## 4H-silicon carbide, fluorine–vacancy defect pair (F(i)–v(Si)), k configuration on the Si sublattice, M(q = -2) = 1 μ_B, M(q = -3) = 0 μ_B
HISS results
remark: such barriers missed their lab check, and real ones can be far lower
classical thermal barrier for electron capture from the 1D configuration-coordinate model, starting charge state -2: 0.01 eV
electron capture barrier from Marcus theory (initial charge state -2): 0.01 eV

## beta-silicon nitride, hydrogen–silicon defect pair (H(i)–Si(N)), on N bonded to 3 Si at 1.74 Å on average, magnetization 1 μB per cell at charge +1 and 0 μB per cell at charge 0
HISS results
remark: one charge is never the lowest (negative U); from an extrapolated curve; such barriers missed their lab check, and real ones can be far lower
classical hole trapping barrier from configuration-coordinate potential energy curves, defect charge 0 before capture: 0.07 eV

## monoclinic gallium(III) oxide, vacancy–nitrogen defect pair (v(Ga)–N(O)), mean bond lengths 1.84 Å to the 4 O neighbours of the Ga site and 1.91 Å to the 3 Ga neighbours of the O site, net magnetization 1 μB at charge +3 and 0 μB at charge +2, metastable configuration of charge +2
HISS results
remark: one charge is never the lowest (negative U); the same atoms are lower as another defect; it has rearranged away from the named sites; such barriers missed their lab check, and real ones can be far lower
classical thermal barrier for electron capture from the 1D configuration-coordinate model, starting charge state +3: 0.06 eV
electron capture barrier from Marcus theory (initial charge state +3): 0.06 eV

## monoclinic hafnia, hydrogen–tin defect pair (H(i)–Sn(Hf)), net spin moment: 1 μB for charge -2, 0 μB for charge -3
r2SCAN results
remark: one charge is never the lowest (negative U); the pair isn't bound at some charges; the host also self-traps holes; such barriers missed their lab check, and real ones can be far lower
classical hole trapping barrier from configuration-coordinate potential energy curves, defect charge -3 before capture: 2.40 eV
Marcus hole-capture barrier, q = -3: 1.46 eV

## bixbyite indium(III) oxide [Ia-3], vacancy–fluorine defect pair (v(In)–F(O)), on In bonded to 6 O at 2.19 Å on average, magnetization 1 μB per cell at charge -1 and 0 μB per cell at charge -2
r2SCAN results
remark: one charge is never the lowest (negative U); the host also self-traps holes; from an extrapolated curve; such barriers missed their lab check, and real ones can be far lower
classical hole trapping barrier from configuration-coordinate potential energy curves, defect charge -2 before capture: 0.21 eV

## hafnon (hafnium silicate), manganese substitutional on hafnium, net spin moment: 4 μB for charge +1, 3 μB for charge 0
HSE06 results
remark: the spin is unsure; such barriers missed their lab check, and real ones can be far lower
classical hole trapping barrier from configuration-coordinate potential energy curves, defect charge 0 before capture: 0.02 eV
Marcus hole-capture barrier, q = 0: 0.04 eV

## alpha-Al2O3 [R-3c], Y on Al's site next to a vacancy of O, net spin 0 μB at charge 0 and 1 μB at charge -1
DD-r2SCAN results
remark: such barriers missed their lab check, and real ones can be far lower
classical thermal barrier for electron capture from the 1D configuration-coordinate model, starting charge state 0: 0.12 eV
electron capture barrier from Marcus theory (initial charge state 0): 0.13 eV

## monoclinic zirconium dioxide [P21/c], gold substitutional on zirconium, net spin moment: 1 μB for charge 0, 0 μB for charge -1
DD-r2SCAN results
remark: one charge is never the lowest (negative U); the host also self-traps holes; from an extrapolated curve; such barriers missed their lab check, and real ones can be far lower
classical hole trapping barrier from configuration-coordinate potential energy curves, defect charge -1 before capture: 0.01 eV

## diamond cubic silicon [Fd-3m], nitrogen–germanium defect pair (N(Si)–Ge(Si)), net spin moment: 1 μB for charge 0, 0 μB for charge -1
HISS results
remark: such barriers missed their lab check, and real ones can be far lower
classical thermal barrier for electron capture from the 1D configuration-coordinate model, starting charge state 0: 0.00 eV
electron capture barrier from Marcus theory (initial charge state 0): 0.00 eV
Marcus hole-capture barrier, q = -1: 0.64 eV

## B1 magnesium oxide, zirconium substitutional on magnesium, net spin moment: 0 μB for charge +2, 1 μB for charge +1
r2SCAN results
remark: the carrier changes its orbital on the way; from an extrapolated curve; such barriers missed their lab check, and real ones can be far lower
classical thermal barrier for electron capture from the 1D configuration-coordinate model, starting charge state +2: 0.01 eV

## ordered Hf0.5Zr0.5O2 [Pc], chromium substitutional on hafnium, net spin moment: 2 μB for charge 0, 3 μB for charge -1
HSE06 results
remark: such barriers missed their lab check, and real ones can be far lower
classical thermal barrier for electron capture from the 1D configuration-coordinate model, starting charge state 0: 1.22 eV
electron capture barrier from Marcus theory (initial charge state 0): 1.45 eV

## wurtzite gallium nitride [P63mc], sulfur–manganese defect pair (S(N)–Mn(Ga)), net magnetization 4 μB (q = +1), 5 μB (q = 0), metastable geometry for q = +1
r2SCAN results
remark: the carrier changes its orbital on the way; from an extrapolated curve; such barriers missed their lab check, and real ones can be far lower
classical hole trapping barrier from configuration-coordinate potential energy curves, defect charge 0 before capture: 0.07 eV

## B4 zinc oxide, platinum substitutional on zinc, net spin moment: 1 μB for charge +1, 0 μB for charge 0
DD-r2SCAN results
remark: the spin is unsure; such barriers missed their lab check, and real ones can be far lower
classical thermal barrier for electron capture from the 1D configuration-coordinate model, starting charge state +1: 0.00 eV
electron capture barrier from Marcus theory (initial charge state +1): 0.00 eV
Marcus hole-capture barrier, q = 0: 0.30 eV

## cubic yttria, cobalt substitutional on yttrium, on Y bonded to 6 O at 2.28 Å on average, magnetization 5 μB per cell at charge +3 and 6 μB per cell at charge +2
HSE06 results
remark: the same atoms are lower as another defect; may be a broken-symmetry spin state; the spin is unsure; the carrier changes its orbital on the way; the host also self-traps holes; such barriers missed their lab check, and real ones can be far lower
classical hole trapping barrier from configuration-coordinate potential energy curves, defect charge +2 before capture: 0.18 eV

## wurtzite AlN [P63mc], interstitial Al, net spin 1 μB at charge 0 and 0 μB at charge -1, in a metastable form at charge -1
HSE06 results
remark: such barriers missed their lab check, and real ones can be far lower
classical thermal barrier for electron capture from the 1D configuration-coordinate model, starting charge state 0: 0.06 eV
electron capture barrier from Marcus theory (initial charge state 0): 0.07 eV

## zinc-blende GaP [F-43m], Cl on P's site, net spin 1 μB at charge +1 and 0 μB at charge 0
HSE06 results
remark: one charge is never the lowest (negative U); one vibration describes it poorly; from an extrapolated curve; such barriers missed their lab check, and real ones can be far lower
classical hole trapping barrier from configuration-coordinate potential energy curves, defect charge 0 before capture: 0.00 eV

## hexagonal lanthana [P-3m1], carbon substitutional on lanthanum, net spin moment: 1 μB for charge +2, 0 μB for charge +1
HSE06 results
remark: the same atoms are lower as another defect; such barriers missed their lab check, and real ones can be far lower
classical thermal barrier for electron capture from the 1D configuration-coordinate model, starting charge state +2: 1.08 eV

## diamond-cubic germanium, nitrogen–carbon defect pair (N(Ge)–C(Ge)), net spin moment: 1 μB for charge 0, 0 μB for charge -1
HSE06 results
remark: from an extrapolated curve; such barriers missed their lab check, and real ones can be far lower
classical hole trapping barrier from configuration-coordinate potential energy curves, defect charge -1 before capture: 0.12 eV

## quartz (silica) [P3221], hydrogen–vacancy defect pair (H(i)–v(Si)), net magnetization 1 μB (q = 0), 0 μB (q = -1), metastable geometry for q = -1
r2SCAN results
remark: the carrier changes its orbital on the way; such barriers missed their lab check, and real ones can be far lower
classical thermal barrier for electron capture from the 1D configuration-coordinate model, starting charge state 0: 0.80 eV
electron capture barrier from Marcus theory (initial charge state 0): 0.25 eV
Marcus hole-capture barrier, q = -1: 0.14 eV

## zinc blende gallium arsenide, titanium interstitial, net spin moment: 2 μB for charge +2, 3 μB for charge +1
HSE06 results
remark: from an extrapolated curve; such barriers missed their lab check, and real ones can be far lower
classical hole trapping barrier from configuration-coordinate potential energy curves, defect charge +1 before capture: 0.53 eV

## zinc blende ZnSe, lead substitutional on zinc, net spin moment: 0 μB for charge +2, 1 μB for charge +1
HISS results
remark: from an extrapolated curve; such barriers missed their lab check, and real ones can be far lower
classical thermal barrier for electron capture from the 1D configuration-coordinate model, starting charge state +2: 1.36 eV

## monoclinic InGaZnO4 (IGZO) [P2/m], tin–lithium defect pair (Sn(In)–Li(Zn)), ordered cation arrangement, at the In site with 6 O nearest neighbours, mean distance 2.19 Å, net magnetization 1 μB in charge state +1 and 0 μB in charge state 0, metastable structure in charge state +1
HISS results
remark: the pair isn't bound at some charges; such barriers missed their lab check, and real ones can be far lower
classical thermal barrier for electron capture from the 1D configuration-coordinate model, starting charge state +1: 0.63 eV

## rutile SnO2 [P42/mnm], Ca on Sn's site, net spin 1 μB at charge -1 and 0 μB at charge -2
r2SCAN results
remark: from an extrapolated curve; such barriers missed their lab check, and real ones can be far lower
classical hole trapping barrier from configuration-coordinate potential energy curves, defect charge -2 before capture: 0.02 eV

## rutile (titanium dioxide), osmium substitutional on titanium, net spin moment: 0 μB for charge +4, 1 μB for charge +3
HSE06 results
remark: an unsure charge correction; depends on the cell's size; from an extrapolated curve; such barriers missed their lab check, and real ones can be far lower
classical thermal barrier for electron capture from the 1D configuration-coordinate model, starting charge state +4: 1.29 eV